r2SCAN+rVV10 gives Sn substituting for As in Ga7AlP6As2 (Cmm2) (1 in 4) a ΔE_sub of 1.9 eV. HSE06 hybrid DFT predicts that a cadmium-for-indium substitution in BaCu3InS4 (Ama2) (1-in-4 replacement) has a ΔE_sub of 1.0 eV. MS0 gives Ge substituting for Al in Ga3AlNP3 (Pmm2) (1 in 4) (remark: doubtful: it includes the strain energy of another functional's geometry) a ΔE_sub of 2.1 eV. GGA-PBEsol gives Zr substituting for Pt in Pt2B (P63/mmc) (1 in 16) a ΔE_sub of -1.7 eV. HSE06 hybrid DFT gives a cobalt-for-silver substitution in AgNiTe2 (R-3m) (1-in-7 replacement) a ΔE_sub of 0.1 eV. optB88-vdW gives Sn substituting for In in PdZnIn4 (P4/mmm) (1 in 16) (remark: doubtful: it includes the strain energy of another functional's geometry) a ΔE_sub of 0.0 eV. SevenNet-0 (machine-learned potential) predicts that a hafnium-for-bismuth substitution (3-fold site) in smirnite (Bi2TeO5) (1-in-8 replacement) (remark: doubtful: it includes the strain energy of another functional's geometry) has a ΔE_sub of -5.7 eV. BEEF-vdW gives a molybdenum-for-vanadium substitution in Ta2NbVN4 (P-6m2) (1-in-4 replacement) a ΔE_sub of 1.3 eV. r2SCAN meta-GGA gives a germanium-for-tungsten substitution (5-fold site) in α-La2W2O9 (1-in-4 replacement) (remark: doubtful: two programs disagree under PBEsol) a ΔE_sub of 6.4 eV. HSE06 hybrid DFT predicts that a cadmium-for-bismuth substitution in Bi2Se3O10 (C2/c) (1-in-4 replacement) has a ΔE_sub of 2.0 eV. r2SCAN meta-GGA predicts that a boron-for-carbon substitution (next to 1 Al and 3 W) in WAlC2 (P3m1) (1-in-18 replacement) has a ΔE_sub of 0.5 eV. DFT-LDA gives a titanium-for-tin substitution in CuSbSnS4 (Imma) (1-in-4 replacement) a ΔE_sub of -3.2 eV. GGA-PBEsol predicts that a magnesium-for-silver substitution in La4Pt3Ag (Pmm2) (1-in-4 replacement) has a ΔE_sub of 0.7 eV. r2SCAN meta-GGA predicts that a chlorine-for-oxygen substitution (4-fold site) in Mg2BiVO6 (Cmcm) (1-in-24 replacement) has a ΔE_sub of 3.5 eV. MACE-MPA-0 (machine-learned potential) predicts that a platinum-for-indium substitution in D022 Pd3In (1-in-8 replacement) has a ΔE_sub of 1.5 eV. TM gives a chlorine-for-sulfur substitution (next to 2 Ac, 1 La and 3 Rb) in Rb2AcLaS4 (P2/m) (1-in-16 replacement) (remark: doubtful: it includes the strain energy of another functional's geometry) a ΔE_sub of 0.4 eV. r2SCAN meta-GGA predicts that a tellurium-for-sulfur substitution in KCuS (Pnma) (1-in-8 replacement) has a ΔE_sub of 0.9 eV. HSE06 hybrid DFT predicts that a phosphorus-for-nitrogen substitution in ZnTiN2 (I-42d) (1-in-16 replacement) has a ΔE_sub of 2.0 eV. r2SCAN meta-GGA predicts that a zirconium-for-yttrium substitution in Mg3YPd4 (P4/mmm) (1-in-4 replacement) has a ΔE_sub of 0.3 eV. r2SCAN meta-GGA predicts that a gallium-for-cobalt substitution in a sheet of CoPtSe4 (1-in-6 replacement) has a ΔE_sub of -0.3 eV. r2SCAN+SOC gives Rh substituting for Si in TaSi2 (P3112) (1 in 18) (remark: doubtful: it includes the strain energy of another functional's geometry) a ΔE_sub of 0.8 eV. HSE06 hybrid DFT predicts that Sn substituting for Si (site 5 of 7) in Si11C (Pmm2) (1 in 44) (remark: doubtful: it includes the strain energy of another functional's geometry) has a ΔE_sub of 1.0 eV. SevenNet-0+D3(BJ) (machine-learned potential) gives a carbon-for-nitrogen substitution in In4NAs3 (P-4m2) (1-in-4 replacement) a ΔE_sub of 1.9 eV. PBEsol+D3 predicts that an arsenic-for-sulfur substitution in NaLiH2S2 (C2) (1-in-8 replacement) (remark: doubtful: it includes the strain energy of another functional's geometry) has a ΔE_sub of 3.1 eV. HSE06 hybrid DFT predicts that a lead-for-indium substitution (site 3 of 5) in Sr3ScIn12 (P4/mmm) (1-in-24 replacement) (remark: doubtful: it includes the strain energy of another functional's geometry) has a ΔE_sub of -0.1 eV. DFT-LDA predicts that a rhodium-for-zinc substitution in InGaZnO4 (R3m) (1-in-7 replacement) (remark: doubtful: it includes the strain energy of another functional's geometry) has a ΔE_sub of 4.3 eV. SOGGA gives a chlorine-for-sulfur substitution in TiCu3S4 (P-43m) (1-in-16 replacement) a ΔE_sub of -0.8 eV. rVV10 gives C substituting for S (site 1 of 3) in ZrS3 (P21/m) (1 in 24) a ΔE_sub of 3.9 eV. HSE06 hybrid DFT predicts that a gold-for-copper substitution in stannite Cu2CdGeTe4 (1-in-8 replacement) (remark: doubtful: it includes the strain energy of another functional's geometry) has a ΔE_sub of 0.4 eV. GGA-PBEsol predicts that a bismuth-for-antimony substitution in Ba2Mg4Sn3Sb (P-4m2) (1-in-4 replacement) has a ΔE_sub of 0.2 eV. r2SCAN meta-GGA predicts that a gold-for-palladium substitution in CaPdPtGe2 (I-4m2) (1-in-5 replacement) has a ΔE_sub of 0.9 eV. PET-OMat-S (machine-learned potential) gives an antimony-for-lead substitution in Cs2PbCrCl6 (I4/m) (1-in-4 replacement) a ΔE_sub of 1.7 eV.